AgCu2Se4Ta (P-42m), temperature: 300, mass of: Ag, mass: 6.9 / Boltzmann equation in PET-MAD, on a structure that the potential relaxed and DFT didn't, with Ag's mass set to 6.9 / κ_C/(κ_P + κ_C) at T = 300 K (MLIP-based phonon BTE, mass substitution on one element) 2.01 % / proportion of heat-carrying phonon scattering due to 4-phonon interactions at 300 K (Peierls-Boltzmann equation, machine-learning force field, one element assigned a different mass) 30.9 % / phonon mean free path at 50% cumulative lattice thermal conductivity at 300 K (BTE, machine-learning potential, one element's mass changed) 83.4 nm / lattice thermal conductivity along the a axis at 300 K from the Boltzmann transport equation using a machine learning interatomic potential, with the mass of one element altered 4.00 W/m·K / BTE-calculated LTC along the b axis at 300 K using a machine-learned force field with one element assigned a different mass 4.00 W/m·K / c-axis κ_L at 300 K (MLIP, phonon BTE, one element's mass modified) 2.50 W/m·K